{"compound": "trigonal RbGeVCl6(11-20) surface", "space_group": "P312, trigonal", "system": "t_film = 6.5 Å", "method": "HLE16", "maximum local spin moment [Bohr magnetons]": 2.271}